Computed values

V_O decorated with 2 F near the interface between Al2O3 and the (0001) face of 4H-SiC, 0.8 Å into a-Al2O3 from interface 1 (a-Al2O3 on Si-face (0001) 4H-SiC); HSE06 (remark: one site in one model; includes a wider rearrangement of the stack; not checked against measurements); energy change on passivation with the atomic chemical potential set by F2 molecules and the Fermi level at the center of the 4H-SiC bandgap (negative if energy is released) -9.19 eV; passivation reaction energy (negative if exothermic) from 2 HF, releasing H2 (Fermi level at mid-gap of 4H-SiC) -3.38 eV